With PBE, we obtain for WRh₃(0001) (P6₃/mmc, #194) (slab thickness = 8.8 Å) a mean nearest-neighbour distance of 2.599 angstrom, a z_max − z_min of the slab's atomic positions of 6.543 angstrom and a min. internuclear distance of 2.588 angstrom.
Calculations on rutile TiO₂(001) (slab thickness = 4.4 Å) with PBE yield a mean nearest-neighbour distance of 1.880 angstrom, a z_max − z_min of the slab's atomic positions of 2.884 angstrom and a min. internuclear distance of 1.862 angstrom.
With r2SCAN, we obtain for the (001) surface of rutile MoO2 (P42/mnm) (4.0 Å film) a mean nearest-neighbour distance of 1.929 angstrom, a z_max − z_min of the slab's atomic positions of 2.561 angstrom and a min. internuclear distance of 1.921 angstrom.
Calculations on Ru₂Cu₃Al₅(110) (C2/m, #12) (slab thickness = 15.9 Å) with PBEsol yield a mean nearest-neighbour distance of 2.483 angstrom, a z_max − z_min of the slab's atomic positions of 14.97 angstrom and a min. internuclear distance of 2.432 angstrom.